Compound, Case, Theory, Remark, Harmonic vibrational frequency of the guest's highest mode with the glass atoms frozen [cm^-1], 2nd highest guest harmonic frequency in the frozen-host approximation [cm^-1], "ω_harm of the guest (3rd highest mode, fixed host) [cm^-1]", 4th highest harmonic normal-mode frequency of the gas species with the glass network fixed [cm^-1], 5th highest harmonic normal-mode frequency of the gas species with the glass network fixed [cm^-1]
SiO2 (amorphous), "one H2 molecule, TS geometry at one supercell's bottleneck, ringed by 9 Si and 9 O atoms and centred 2.6 Å from the nearest atom of the empty host, with a closest H–O contact of 2.39 Å", r²SCAN+rVV10, "a learned potential made the glass; one of the path's saddles is unconfirmed, so the barrier may be too low", 4400, 450, 260, 190, 130